DFT results

formula & space group & system & theory & remark & result \\
\hline
CoH(PF3)3(ads) → Co(PF3)3(ads) + H(ads) on CoSi(100) with mixed Co/Si termination & - & - & harmonic transition-state theory on rev-vdW-DF2 & this method missed its lab check on barriers & log10 of the forward rate coefficient in s⁻¹ at 200 °C 10.5; log10 of the forward rate coefficient in s⁻¹ at 300 °C 10.9; log10 of the forward rate coefficient in s⁻¹ at 400 °C 11.3; log10(k_rev/s⁻¹) at 300 °C, per site at unit coverages 11.1 \\
amorphous 1:1:2 indium-gallium-zinc oxide & - & O atom (bonded to 1 In, 1 Ga and 1 Zn at 1.84 to 2.12 Å), pristine, quenched model 3 & r²SCAN & such values missed their lab check; a learned potential made the glass & NQCC C_Q for ¹⁷O 3.68 MHz; electric-field-gradient (EFG) asymmetry η 0.62 \\
a-Si3N4 with 4.3 NH2/nm² and 4.3 NH/nm² & - & reaction N-H* + Hf(OtBu)4 → N-Hf(OtBu)3* + tBuOH (Hf(OtBu)4 = tetrakis(tert-butoxo)hafnium), lateral cell area: 2.33 nm² & HSE06-D3(BJ)//r2SCAN+rVV10 & r2SCAN+rVV10 missed its lab check on barriers; its edge-sharing tetrahedra may be unusually reactive; one patch of a glass that a learned potential made; the slab has a lower form & E_a from the adsorbed state 0.53 eV; E_TS relative to the separated reactants -1.01 eV \\
TiN(001)/m-ZrO2(010)/TiN(001) (+5.5 O/nm²) & - & N atom (bonded to 1 C at 1.34 Å and 4 Ti at 2.06 to 2.20 Å; bonded to the added C; in the electrode's outer plane) at C on O's site (0.8 Å outside the electrode's outer plane) in a stack & r2SCAN ΔSCF & atoms' shifts narrowly missed their lab check; one small model of the interface; includes a wider rearrangement of the stack; atoms move off their sites & N 1s XPS peak position in binding energy (E_F = 0, calibrated to one measured peak) 397.53 eV; N 1s binding energy shift with respect to the average peak position within the electrode without the defect 0.35 eV \\
clean TiN(100) surface & - & N atom (bonded to 2 C and Si, and to Ti of the surface) of intact adsorbed SiMe3(NMe2), adsorbate coverage of 0.86 per nm² & r2SCAN ΔSCF on r2SCAN+rVV10 geometries & its lab check passed, but had no case like this & N 1s core-level shift excluding final-state screening, relative to the same line of the substrate 1.66 eV \\
Ir & Fm-3m & Ti-O complex (substitutional Ti and off-center substitutional O on two Ir sites), 4.29 Å pair in a 108-site cell, parent sites 4.72 Å apart, 1 host atom common to both first shells, O–Ir coordination number 3 & r²SCAN & this method missed its lab check on indium's pairs in Cu and Ag; may include binding to the vacancy beside O; the interaction reaches far, so further shells and periodic images may matter & pair binding energy (positive when binding is favorable) 0.045 eV \\
interstitial H near the interface of Si3N4 on Si(001) & - & 4.3 Å into the amorphous Si3N4 from interface 2, bonded to 1 N at charge +1, bonded to 1 Si at charge -1 & HISS & one site in one model; one charge is only metastable; the same calculation in HSE06 missed its lab check & +1/0 CTL with respect to the VBM of Si 3.14 eV; 0/-1 CTL with respect to the VBM of Si -0.62 eV \\
HfZrO4 & Pc & oxygen-site vacancy complexed with an oxygen-site vacancy (V_O–V_O), polar orthorhombic phase, Hf and Zr in alternate (001) planes, charge -1, spin 1/2, on the O site with 2 Hf and 2 Zr at a mean 2.19 Å and the O site with 2 Hf and 2 Zr at a mean 2.19 Å, about C1 symmetry, nucleus: Hf with 7 O at 2.04 to 2.26 Å, 3.5 Å from the atom with the most spin & PBEsol on HSE06 geometries & hardly checked against measurements for such a metal; this charge is never the stable one; the isotropic part lacks core polarization & Hf-177 isotropic HFCC 10.2 MHz; ¹⁷⁷Hf anisotropic hyperfine parameter b (A∥ = a + 2b) -0.53 MHz \\
single Ru impurity in OSG (SiCOH) with a CH3/Si ratio of 1 & - & lowest-energy site per supercell, averaged over supercells & PBEsol on r2SCAN geometries & not checked against measurements; the glass is a bond-switching model; this method may prefer other sites & ε(+2/+1) − E_v 0.77 eV; ε(+1/0) − E_v 1.38 eV \\
the reaction IrI* → Ir* + I* on Si-terminated IrSi(011) (axes b < a < c) & - & - & rev-vdW-DF2 & - & d(Ir–I) at the transition state for the bond being cleaved 3.79 Å; transition-state imaginary-mode wavenumber with immobile slab atoms, sign dropped 25 1/cm; net QTAIM charge on the adsorbate in the transition state -1.26 e; zero-point energy contribution to the forward activation barrier -0.01 eV \\
Si-terminated HfSi(210) slab with HCHO adsorbed (bulk axes b < c < a) & - & - & rev-vdW-DF2 & this method missed its lab check on binding energies & adsorption free energy in the harmonic approximation at 200 °C and 10 Pa -0.62 eV; adsorption free energy in the harmonic approximation at 300 °C and 10 Pa -0.36 eV; adsorption free energy in the harmonic approximation at 400 °C and 10 Pa -0.10 eV \\
a-In-Zn-O (cation ratio In:Zn = 1:3) & - & O atom (bonded to 2 In and 2 Zn; 3.34 Å from the defect) at an O vacancy (charge 0; the missing O was bonded to 3 In and 1 Zn; nearest metals In at 2.0 Å, In at 2.0 Å, In at 2.7 Å, Zn at 2.7 Å and Zn at 2.9 Å) & HSE06 on r2SCAN geometries & such values missed their lab check; a learned potential made the glass; it may ionize in a larger cell & NQCC C_Q for ¹⁷O 3.38 MHz \\
gas-phase reaction Si(NiPr2)(OMe)3 → Si(OMe)3 + NiPr2 & - & - & PBE0-D3(BJ) & not checked against measurements & bond dissociation energy at 298 K (as an enthalpy) 400.7 kJ mol⁻¹; ΔS of reaction at T = 298 K and p = 1 bar 211 J/(mol K) \\
gas-phase reaction Zr(NMe2)3(hmds) → Zr(NMe2)3 + hmds & - & hmds: bis(trimethylsilyl)amido & ωB97M-V//PBE0-D3(BJ) & not checked against measurements & bond dissociation energy at 298 K (as an enthalpy) 467.5 kJ mol⁻¹; Gibbs free energy of reaction at 298 K and 1 bar 401 kJ mol⁻¹; Gibbs free energy of reaction at 500 K and 1 bar 354 kJ mol⁻¹; Gibbs free energy of reaction at 700 K and 1 bar 308 kJ mol⁻¹ \\
the gas-phase reaction Ru(acac)2(CO) + SiH3OH → RuH(OSiH3)(acac)2(CO) & - & second reactant: a molecular model of a lone silanol, in its smallest model; surface modeled: silica; acac: acetylacetonate & ωB97X-D3(BJ) & the product's new H bridges the metal and a ligand's carbon; a species has a lower, rearranged form & distance in the product between the formerly bonded H and O atoms 3.44 Å; Mayer bond index for the cleaved H-O bond in the product 0.03; length of the newly formed Ru–H bond in the product 1.62 Å; MBO of the newly formed Ru–H bond in the product 0.58; length of the newly formed Ru–O bond in the product 1.94 Å; MBO of the newly formed Ru–O bond in the product 0.67 \\
heavily tellurium-doped 3C-SiC (F-43m) with 1.56% carbon-site substitution (7.6×10²⁰ cm⁻³) & - & neutral dopants in a periodic supercell, undoped r2SCAN lattice parameters, without SOC & HSE06 on r2SCAN geometries & not checked against measurements & Fermi energy above the conduction band edge for jellium doping of the pure host to the same electron density 0.668 eV \\